Simulation summary

Formula & Symmetry & Theory & Result \\
\hline
Gd2GaGe & Amm2, no. 38 & r²SCAN & resistivity times mean free path along worst axis 48.7 ×10⁻¹⁶ Ω m²; spin polarisation of current 54 % \\
RhAuZn & P63/mmc, no. 194 & HSE & calculated band gap 0.00 eV \\
HoPdZn & P-62m, no. 189 & r²SCAN & reflectance (450 nm) 47 %; reflectance (550 nm) 49 %; reflectance (633 nm) 62 %; reflectance (650 nm) 62 % \\
Rb2CaMgBr6 & Fm-3m, no. 225 & HSE & calculated least direct gap 5.28 eV; calculated band gap with spin-orbit coupling 5.18 eV \\
CeNiIn4 & Cmcm, no. 63 & r²SCAN & mean Bader charge (Ce) 1.35 e; mean Bader charge (Ni) -0.65 e; mean Bader charge (In) -0.17 e \\
Au5ZnSb & P4/mmm & r²SCAN & colour CIELAB (L*) 88; colour CIELAB (a*) 0.00; colour CIELAB (b*) 5; colour CIELAB (C*) 5 \\
Ta2Fe7 & Fmmm, no. 69 & r²SCAN & electrons per atom (filled shells, Ta 5d) 4.1; band centre from the Fermi level (filled shells, Ta 5d) -2.75 eV; electrons per atom (filled shells, Fe 3d) 6.7; band centre from the Fermi level (filled shells, Fe 3d) -2.68 eV \\
Rh2Zn2Ga & P4/mbm & r²SCAN & electrons per atom (filled shells, Ga 4p) 2.3; band centre from the Fermi level (filled shells, Ga 4p) -4.03 eV \\
CuZn7 & Fm-3m, no. 225 & r²SCAN & colour CIELAB (L*) 95; colour CIELAB (a*) -1; colour CIELAB (b*) 2; colour CIELAB (C*) 3 \\
LaAu3Bi & Cmcm, no. 63 & r²SCAN & field gradient Vzz (La) 2.22 ×10²¹ V/m²; field gradient's asymmetry (La) 0.95; quadrupole coupling size (La) 11.0 MHz; highest NQR line (La) 2.14 MHz; field gradient Vzz (Bi) 25.2 ×10²¹ V/m²; field gradient's asymmetry (Bi) 0.84 \\
NdIrGe2 & Immm, no. 71 & r²SCAN & nearest neighbours (Ir–Ge) 2.47 Å; nearest neighbours (Ge–Ge) 2.51 Å; nearest neighbours (Nd–Ge) 3.01 Å; nearest neighbours (Nd–Ir) 3.23 Å \\
Y6SiAs2Te3 & C2/m, no. 12 & r2SCAN+rVV10 & band centre from the Fermi level (filled shells, As 4p) -3.23 eV; electrons per atom (filled shells, Te 5s) 1.6; band centre from the Fermi level (filled shells, Te 5s) -12.39 eV; electrons per atom (filled shells, Te 5p) 4.6; band centre from the Fermi level (filled shells, Te 5p) -4.02 eV \\